DFT results

Task: estimate the r2SCAN meta-GGA result for Y4ScIn2 in R-3m.
Answer: σ_abs/V for a small spherical nanoparticle in water at λ = 400–700 nm 19 μm²/μm³ and σ_abs/V for a small spherical nanoparticle in water at λ = 700–1350 nm 6.3 μm²/μm³

Q: What does r2SCAN meta-GGA give for orthorhombic Nd2Co2Al in Immm, No. 71?
A: The partial DOS of Nd 5d states at E_F per eV and Nd atom is 0.56, the partial DOS of Co 3d states at E_F per eV and Co atom is 0.46 and the partial DOS of Al 3p states at E_F per eV and Al atom is 0.46.

Q: What does r2SCAN meta-GGA give for orthorhombic SrPtP2 in Cmcm, No. 63?
A: The interband imaginary permittivity ε″ at 0.5 eV is 9.6, the interband imaginary permittivity ε″ at 0.75 eV is 4.7, the interband imaginary permittivity ε″ at 1 eV is 4.6, the interband imaginary permittivity ε″ at 1.25 eV is 4.7, the interband imaginary permittivity ε″ at 1.5 eV is 8.2 and the interband imaginary permittivity ε″ at 2 eV is 11.

Q: What does r2SCAN meta-GGA give for Ta3CuAl2C in Fd-3m?
A: The compression modulus is 207 GPa.

Q: What does r2SCAN meta-GGA give for Sc2Se in Cmcm?
A: The compression modulus is 73 GPa.

Task: estimate the HSE06 hybrid DFT result for SrC2-II in C2/c.
Answer: calculated direct band gap 3.82 eV and calculated SOC-corrected band gap 3.48 eV

Q: What does r2SCAN+U give for monoclinic RbPuNbO6 in C2, No. 5?
A: The volume per atom is 19 Å3/atom.

Task: estimate the r2SCAN meta-GGA result for La6CoNiSn2 in I4/mmm.
Answer: total magnetic moment per atom 0.0 Bohr magnetons per atom